First-principles data

| Formula | Space group | Case | Theory | Interatomic distance d_Al–O from the defect Al, averaged over 4 adjacent O atoms [Å] |
|---|---|---|---|---|
| hexagonal La2O3 | P-3m1 | Al on La's site next to Ge on La's site, charge -1, C1 but nearly Cs symmetry | PBEsol at r²SCAN's lattice | 1.810 |
| cubic Y2O3 | Ia-3 | Al on Y's site next to Zr on Y's site, charge +2, C1 symmetry | PBEsol at r²SCAN's lattice | 1.870 |